Cs2RbInF6 (Fm-3m)
functional: HSE06@PBE
calculated band gap: 7.34 eV

MoNb (#65), [010], [100] shear strain component = +2.25%
functional: DFT-LDA
density of states within about 0.2 eV of the Fermi energy: 0.593 states/eV per atom
mean Fermi speed: 8.076 10⁵ m/s
total energy per atom referenced to zero strain: 1.523 meV per atom
tangential stress: 1.327 GPa

CoZnSiO4 (Imma), +2% biaxial strain in the (100) plane
functional: PET-OMat-S (machine-learned potential)
total energy per atom referenced to zero strain: 8.174 meV per atom
avg. in-plane stress (+ = tension): 6.216 GPa

Mg2CdPb (Pmm2)
functional: MACE-MPA-0 (machine-learned potential)
lowest optical phonon frequency at Γ (imaginary shown as negative): 42.31 cm⁻¹